DFT results

## AgGa2SrZn [No. 119]
HSE06 results
formation enthalpy: -0.3 eV/atom